First-principles data

| Formula | Method | Mean electron effective mass [m_e] |
|---|---|---|
| elpasolite Cs2AgSbCl6 | GLLB-SC | 0.36 |